DFT results

When antipolar orthorhombic Pbca ZrO2 (epitaxially strained to the (111) plane of the polar phase at 0% biaxial strain, in its own lowest-energy orientation) is calculated with LDA (remark: not checked against measurements), the shortest edge length of the pseudo-cubic unit cell is 4.997 Å, the length of the middle pseudocubic axis is 5.031 Å and the longest pseudocubic lattice parameter is 5.212 Å.